First-principles data

compound	space group	theory	result
GaAl5PSb5	Pm	DFT (PBE)	mean distance from Sb to its 4 nearest neighbours 2.679 Å
In10SbP3As6	P1	DFT (PBEsol)	mean distance from Sb to its 4 nearest neighbours 2.774 Å
In5GaSb2As4	Pm	DFT (PBE)	mean distance from Sb to its 4 nearest neighbours 2.805 Å
In3PSbAs	Pmm2	r2SCAN meta-GGA	mean distance from Sb to its 4 nearest neighbours 2.807 Å
Ga4AlSb2As3	Cm	r2SCAN meta-GGA	mean distance from Sb to its 4 nearest neighbours 2.625 Å; mean distance from As to its 4 nearest neighbours 2.481 Å
ordered AlP0.25Sb0.75	Cm	DFT (PBE)	mean distance from Sb to its 4 nearest neighbours 2.676 Å
GaAl3Sb2As2	Pm	r2SCAN meta-GGA	mean distance from Sb to its 4 nearest neighbours 2.649 Å; mean distance from As to its 4 nearest neighbours 2.486 Å
In4GaSb2As3	Cm	DFT (PBEsol)	mean distance from Sb to its 4 nearest neighbours 2.756 Å; mean distance from As to its 4 nearest neighbours 2.618 Å
GaAl2PSbAs	P1	r2SCAN meta-GGA	mean distance from Sb to its 4 nearest neighbours 2.630 Å
GaB5Sb6	Cm	r2SCAN meta-GGA	mean distance from Sb to its 4 nearest neighbours 2.340 Å
GaAl3SbAs3	Pm	r2SCAN meta-GGA	mean distance from Sb to its 4 nearest neighbours 2.613 Å; mean distance from As to its 4 nearest neighbours 2.481 Å
ScSbGa2YN5	Imm2	DFT (PBEsol)	mean distance from Sb to its 4 nearest neighbours 2.270 Å